First-principles data

HSE03+SOC gives the hafnium tungsten nitride Hf2WN3 in Immm an average volume per atom of 11.0 Å³ per atom.